ZrPtS$_2$Se$_2$, I$_{\mathrm{S}}$ (next to 1 Pt and 2 Zr) in a sheet, I doping level: 12.5% / PBE (remark: doubtful: the moment doesn't fit the electron count, so bands are partly filled on this k-mesh) / net spin magnetization integrated over the cell 0.500 μ_B / max. atomic spin moment m$_s$ 0.107 μ_B
Zr$_3$CN in No. 161, O$_{\mathrm{i}}^{0}$, 30-atom simulation cell / PBE / density of states N(E) averaged over approximately E$_F$ ± 0.4 eV 0.512 states/eV per atom
MnZnSe2 in P3m1, (11-20) surface, 4.0 Å film / PBEsol / surface energy 0.37 J/m²
MgZn$_2$O$_3$ in No. 156 / PBEsol / lattice parameter along the a axis 3.251 angstrom / unit-cell parameter c 15.50 angstrom
ordered InP$_{0.25}$As$_{0.25}$Sb$_{0.5}$ in No. 156, Sb$_{\mathrm{As}}^{0}$, 32-atom supercell, -0.75% in-plane biaxial strain, (0001)-oriented in the ordered crystal's frame / HSE03 / calculated energy of the lowest unoccupied state relative to the highest occupied state 0.000 eV
CaPbSn$_2$ in No. 10, V$_{\mathrm{Sn}}^{0}$ (site 1 of 4), 24-atom cell, chemical potentials of the pure elements / MACE-MPA-0 (machine-learned potential) / formation enthalpy 0.67 eV
WSTe in R3m, sheet, 2 layers / optB88-vdW / calculated energy band gap 0.00 eV
Cd$_3$SeTe$_2$ in No. 156, As$_{\mathrm{Se}}$ (site 2 of 2), 1/6 substitution / r2SCAN / calculated widest DOS gap near the Fermi level E$_F$ 0.784 eV / calculated energy of the lowest unoccupied state relative to the highest occupied state 0.000 eV